crystal & system & method & remark & ¹¹⁵In quadrupole coupling C_Q (eQV_zz/h) [MHz] & asymmetry parameter of the nuclear quadrupole interaction \\
\hline
low-density amorphous InGaZnO₄ (5.53 g/cm³) & In atom (bonded to 4 O; to 5 O without the defect; 2.42 Å from the defect) at an O vacancy (charge 0; the missing O was bonded to 1 In, 2 Ga and 1 Zn; nearest metals Ga at 1.7 Å, Zn at 1.8 Å, In at 2.4 Å, Ga at 2.5 Å and Ga at 3.4 Å) & r2SCAN & such values missed their lab check, which had only other elements; a learned potential made the glass & -171 & 0.74 \\